Calculated properties

With DD-PBE0 on HSE06 geometries, we obtain for a Hf–Ga defect pair (HfAl–GaAl) in wurtzite aluminium nitride [P6₃mc, #186] (charge 0, spin 1/2, about C1 symmetry, nucleus: N with 4 Al at 1.87 to 1.90 Å, 3.56 Å from the atom with the most spin) an isotropic ¹⁴N hyperfine coupling a of 25.7 MHz, an axial ¹⁴N hyperfine coupling b (A∥ = a + 2b) of 1.79 MHz and a net spin on the atom (in its Voronoi cell) of 0.050 electrons.